Calculated properties

| compound | functional | remark | formation energy [eV] |
|---|---|---|---|
| threefold vacancy beside La in HfO2 at Δμ(O) = −2 eV | VASP (PBEsol, Makov-Payne) | Fermi level 2 eV below the conduction edge | 3.05 |